DFT results

With r2SCAN, we obtain for CsRbSn2O3 in R-3m (at 6 GPa) (remark: without LO-TO splitting) a highest zone-center phonon of 748 cm⁻¹.
With r2SCAN, we obtain for EuILa2O4 in P4/mmm (remark: doubtful) a hole mass (harmonic mean over directions) of 2.356 m_e.